Computed values

We ran r2SCAN+rVV10 on germanium-doped tetragonal-phase Hf$_{0.75}$Zr$_{0.25}$O$_2$ (P42/nmc), doping level 3.12% of cation sites (fully relaxed Hf$_{23}$Zr$_8$GeO$_{64}$ supercell, one special quasi-random structure) (remark: this method missed its lab check) and found that its energy relative to the polar Pca21 phase is 33.5 meV per formula unit.

When an O atom (bonded to 3 Ga and 1 Zn at 1.85 to 2.40 Å) in Ga-Zn-O in the amorphous phase (Ga:Zn at. ratio 5:1) (quenched sample no. 3, free of defects) is calculated with HSE06 on r2SCAN geometries (remark: such values missed their lab check; a learned potential made the glass), the quadrupole coupling C_Q of ¹⁷O is 3.80 MHz.

When a free-standing (-101) film of 8 cation layers cut from monoclinic (P21/c) Hf0.5Zr0.5O2 (Hf and Zr in alternate planes, with 1 NH3 taken up on each face per 35 Å² cell) is calculated with r2SCAN+rVV10 (remark: not checked against measurements; sensitive to the arrangement of H; the k-mesh can miss a band edge), the electron affinity (from the bulk band edge, mean of both faces) is 1.35 eV.

We ran r2SCAN ΔSCF on r2SCAN+rVV10 geometries on a Cl atom (bonded to Ta of the surface; one of 2 alike) of reacted SOCl2 (split into OS (on Ta) and 2 × Cl (on Ta)) on TaN(100) (cubic, clean, distorted) (areal coverage of 0.65 per square nanometer) (remark: not checked against measurements; the thin slab distorts; the surface is metastable, as it has a lower form; the slab is probably too thin, so it may be 0.4 eV off; other products may be lower) and found that its core-level Cl 2p3/2 binding-energy shift (relative to Cl bonded to S in gaseous SOCl2, after adding the adsorbate-free surface's work function) is -4.86 eV, its initial-state part of the Cl 2p3/2 shift (relative to Cl bonded to S in gaseous SOCl2, after adding the adsorbate-free surface's work function) is -2.74 eV and its final-state (screening) part of the Cl 2p3/2 shift (relative to Cl bonded to S in gaseous SOCl2, after adding the adsorbate-free surface's work function) is -2.12 eV.

We ran harmonic transition-state theory on r2SCAN+rVV10//rev-vdW-DF2 on the reaction Ru(cyclo[CCHCHCHCH])(Cp)* → Ru(Cp)* + cyclo[CCHCHCHCH]* on Ru(0001) (remark: the same calculation in rev-vdW-DF2 missed its lab check on barriers; an adsorbate's ring lies on the surface, and has nearly left its metal) and found that its log10 of the forward rate constant in s⁻¹ (200 °C) is 4.5, its log10 of the forward rate constant in s⁻¹ (300 °C) is 6.0 and its log10 of the forward rate constant in s⁻¹ (400 °C) is 7.1.

We ran RPBE on r2SCAN geometries on vacancy-mediated migration of calcium in ditantalum nitride (Ta$_2$N) (space group P$\bar{3}$1m) (on the Ta sublattice, in a pair with one Ta vacancy) (remark: not checked against measurements; activation energies built on it missed their lab check) and found that its migration barrier (within the (001) plane) is 3.70 eV, its upper bound on the migration barrier (in all three dimensions) is 4.24 eV and its top of the highest hop in which the guest moves (above the lowest guest-vacancy pair) is 1.96 eV.

When the gas-phase oxidative addition Ru(CH2CHCH2)2 + H2O → RuH(CH2CHCH2)2(OH) is calculated with transition-state theory with Eckart tunneling on ωB97M-V//ωB97X-D3(BJ) (remark: this method missed its lab check on rates; may be far slower at low pressure), the log10 of the reaction probability per collision (100 °C, high-pressure limit) is -10.0, the log10 of the reaction probability per collision (200 °C, high-pressure limit) is -8.9, the log10 of the reaction probability per collision (300 °C, high-pressure limit) is -8.2 and the log10 of the reaction probability per collision (400 °C, high-pressure limit) is -7.6.

We ran r2SCAN+rVV10 on Sn-alloyed polar Pca2₁ Hf$_{0.5}$Zr$_{0.5}$O$_2$ with Sn on 6.25% of cation sites (Hf$_{15}$Zr$_{15}$Sn$_2$O$_{64}$ SQS (one configuration), (001) film strained biaxially by 0%, collective polarization reversal, o-t-o path) and found that its mean travel of the anions relative to the cations is 0.561 Å and its effective charge of an anion over its travel is -1.95 e.